Simulation summary

[r2SCAN + SOC] rhombohedral ordered Cd0.5Zn0.5Te (R3m): undoped carriers of each sign (600 K) = 5.3e+14 per cm³, undoped carriers of each sign (900 K) = 3e+16 per cm³